Calculated properties

compound & case & functional & remark & result \\
\hline
MoO2I2* → MoO2I* + I* on Mo(110) precovered with 14.3 Zn/nm² & surface cell area 1.12 nm² & harmonic transition-state theory on optB88-vdW//rev-vdW-DF2 & the same calculation in rev-vdW-DF2 missed its lab check on clean surfaces' barriers; may be too fast, as any rise to the separated fragments isn't counted & log10 of the reactive sticking coefficient at 300 °C 0.0 \\
the reaction RhCl(CO)2* → Rh(CO)2* + Cl* on Rh(211) precovered with 11.2 H per nm² & 1.07 nm² cell & harmonic transition-state theory on optB88-vdW//rev-vdW-DF2 & the same calculation in rev-vdW-DF2 missed its lab check on clean surfaces' barriers; the barrier may be too high, as the path starts above the reactants' lowest state; any barrier to entering the layer is left out; may be too fast, as any rise to the separated fragments isn't counted & log10 of the reactive sticking coefficient at 300 °C, neglecting site blocking by the layer 0.0 \\